Simulation summary

compound	symmetry	case	method	surface energy per unit area [J/m²]
hexagonal Al₃Ir₂NiY₃ (101̄0) surface	P6̄2m	non-spin-polarized	r2SCAN	1.54
hexagonal Ni₂Ta₃Th (112̄2) surface	P6/mmm	non-spin-polarized	r2SCAN	2.22
monoclinic Ga₃Ti₃HfLu₂N₃ (110) surface	Cm	-	r2SCAN	1.91
TaW4	C2/m	(015) surface	r2SCAN	3.40
trigonal AlBeCuSi₂S₇ (0001) surface	P3₁	-	r2SCAN	0.41
tetragonal OsReZr₃Si₂ (112) surface	I4₁md	-	r2SCAN	1.56
orthorhombic Zr₃P (110) surface	Pnma	-	r2SCAN	1.84
orthorhombic IrOsEr (001) surface	Imma	-	r2SCAN	2.27
ScRh4Si2	Pnma	(001) surface	r2SCAN	2.02
HgZnSnO4	P4122	(110) surface	r2SCAN	0.84
monoclinic Cr₃ZnO₄ (101) surface	Cm	-	r2SCAN	0.31
cubic In₂Th₆O (100) surface	Fm3̄m	-	r2SCAN	1.04